formula & space group & functional & calculated onset–gap separation (E$_{onset}$ − E$_{gap}$) [eV] & direct-transition absorption onset at α = 10 × 10⁴ cm⁻¹ [eV] & direct absorption coefficient at 589 nm [per μm] & theoretical maximum power conversion efficiency of a 0.5 μm thick solar cell from direct absorption [%] \\
\hline
monoclinic calcium cerium iron nitride CaCeFeN$_{3}$ & P2$_{1}$/m & r2SCAN shifted to the HSE06 gap & 0.05 & 1.39 & 18 & 29.4 \\
rhombohedral indium niobium oxide InNbO$_{3}$ & R$\bar{3}$ & r2SCAN shifted to the HSE06 gap & 0.67 & 2.79 & 0.39 & 12.5 \\
CdBeTe2 & Pna21 & r2SCAN+rVV10 shifted to the HSE06 gap & 0.15 & 3.47 & 0.00 & 5.8 \\
monoclinic Ag$_{2}$TcO$_{2}$F$_{4}$ & C2/m & r2SCAN shifted to the HSE06 gap & 0.26 & 2.19 & 0.00 & 17.2 \\
rhombohedral rhodium thallium tin sulfide Rh$_{3}$TlSnS$_{2}$ & R$\bar{3}$m & r2SCAN shifted to the HSE06 gap + spin-orbit coupling & 0.22 & 0.77 & 63 & 2.4 \\
VO$_{2}$(M1) & - & r2SCAN+U shifted to the HSE06 gap & 0.24 & 2.49 & 0.00 & 16.7 \\
Sr3Ca5Te8 & R-3m & r2SCAN+rVV10 shifted to the HSE06 gap & 0.96 & 3.39 & 0.00 & 1.7 \\
Tl3AgPu2Se6 & C2/m & r2SCAN+rVV10 shifted to the HSE06 gap & 0.12 & 0.83 & 20 & 16.2 \\
monoclinic NpI$_{2}$Br & C2/m & r2SCAN+rVV10 shifted to the HSE06 gap & 0.25 & 2.86 & 0.00 & 8.7 \\
monoclinic strontium nickel indium oxide Sr$_{3}$NiInO$_{6}$ & C2/c & r2SCAN+U shifted to the HSE06 gap & 0.18 & 3.39 & 0.00 & 8.8 \\
Bi2Cu2ZrO4S2 & I4/mmm & r2SCAN shifted to the HSE06 gap + spin-orbit coupling & 0.39 & 2.06 & 15 & 21.3 \\
rhombohedral tantalum vanadium fluoride TaVF$_{6}$ & R$\bar{3}$m & r2SCAN+U shifted to the HSE06 gap & 0.21 & 2.31 & 0.00 & 4.6 \\
tetragonal potassium tin bromide K$_{3}$Sn$_{2}$Br$_{7}$ & I4/mmm & r2SCAN+rVV10 shifted to the HSE06 gap & 0.00 & 2.01 & 12 & 32.9 \\
AgPu(PO4)2 & P-1 & r2SCAN shifted to the HSE06 gap & 0.07 & 2.76 & 0.00 & 14.0 \\
monoclinic ordered Cd$_{0.5}$Zn$_{0.5}$Se & Cm & r2SCAN+rVV10 shifted to the HSE06 gap & 0.07 & 3.23 & 3.3 & 23.5 \\
triclinic Br$_{2}$F$_{5}$ & P$\bar{1}$ & r2SCAN+rVV10 shifted to the HSE06 gap & 0.02 & 2.52 & 0.00 & 11.2 \\